Task: estimate the r²SCAN+U shifted to the HSE06 gap result for CeCo(PO₄)₂ in C2/m.
Answer: calculated absorption edge offset above Eg 0.10 eV, direct absorption edge (α = 10 μm⁻¹) 1.93 eV, direct contribution to the absorption coefficient at 589 nm 13 per μm and η_max of an ideal 0.5 μm thick solar cell (direct transitions only) 27.7 %

Task: estimate the r²SCAN+rVV10 shifted to the HSE06 gap result for KPaTe₂Cl in P2₁/m.
Answer: calculated absorption edge offset above Eg 0.10 eV, direct absorption edge (α = 10 μm⁻¹) 3.72 eV, direct contribution to the absorption coefficient at 589 nm 0.00 per μm and η_max of an ideal 0.5 μm thick solar cell (direct transitions only) 11.1 %